Simulation summary

compound & system & theory & remark & result \\
\hline
Si-N bond scission by aqueous HF in Si(OH)3-NH2 (a model cluster for Si3N4) & 1 further explicit water, etchant at 1 mol/L, associative path & ωB97M-V/C-PCM//B3LYP-D4 & this method missed its lab check & ΔG of the reactant complex vs. separated reactants (25 °C) 14.0 kJ/mol; G(TS1) − G(separated reactants) for Si–F formation at 25 °C 33.7 kJ/mol; G(adduct intermediate) − G(separated reactants) at 25 °C -49.5 kJ/mol; ΔG‡(TS2) with respect to the separated reactants for Si–N bond scission at 25 °C -36.5 kJ/mol; relative Gibbs energy of the post-reaction complex (25 °C, separated reactants as zero) -43.8 kJ/mol \\
Hf–N bond breaking by HF2⁻(aq) in the HfF3-NHHf(OH)3 cluster model of an oxidized Hf nitride surface & 3 further explicit waters, etchant at 1 mol/L, a path on which the metal first binds the new group & PBE0-D3(BJ)/SMD//B3LYP-D4 & this method missed its lab check; includes the metal's uptake of water; the metal may hold too few waters; forms with a further bridge, which can be much lower, were left out & ΔG of the reactant complex vs. separated reactants (25 °C) -148.5 kJ/mol; G(TS1) − G(separated reactants) for Hf–F formation at 25 °C -118.4 kJ/mol; free-energy difference at 25 °C (first intermediate, with the bond intact and a non-water entering group attached to the metal, minus separated reactants) -203.9 kJ/mol; ΔG‡ of TS2 (Hf–F bond making with H transfer, 25 °C) measured from the separated reactants -175.0 kJ/mol; second-intermediate free energy referenced to the free reactants (bond not yet broken, entering group other than water bonded to the metal, 25 °C) -239.7 kJ/mol; free energy of the third transition state (Hf-N bond breaking) with respect to the isolated reactants at 25 °C -168.7 kJ/mol \\
reaction of the OH⁻ anion with Ge(OGeH3)2(OH)–OGeH3 (model compound for GeO2) that cleaves the Ge–O linkage in water & 3 further explicit waters, etchant at 1 mol/L, associative path & ωB97M-V/C-PCM//B3LYP-D4 & this method missed its lab check & ΔG of the reactant complex vs. separated reactants (25 °C) -11.7 kJ/mol; ΔG‡(TS1) relative to separated reactants (Ge–O formation + 2 H transfers, 25 °C) 18.4 kJ/mol; G(adduct intermediate) − G(separated reactants) at 25 °C -21.2 kJ/mol; ΔG‡(TS2) with respect to the separated reactants for Ge–O bond scission at 25 °C 14.2 kJ/mol; relative Gibbs energy of the post-reaction complex (25 °C, separated reactants as zero) -6.4 kJ/mol \\
acid hydrolysis of the Ge-Ge bond of GeH2(OH)-GeH3 with H3O⁺ in aqueous solution (germanium cluster model) & 3 further explicit waters, etchant at 1 mol/L, direct path with no adduct & ωB97M-V/SMD//B3LYP-D4 & this method missed its lab check; probably too high, as the hydronium must stay beside the bond & ΔG of the reactant complex vs. separated reactants (25 °C) 19.8 kJ/mol; Gibbs free energy of the TS relative to separated reactants, Ge-O formation with Ge-Ge cleavage and H transfer, at 25 °C 180.8 kJ/mol; relative Gibbs energy of the post-reaction complex (25 °C, separated reactants as zero) 20.6 kJ/mol \\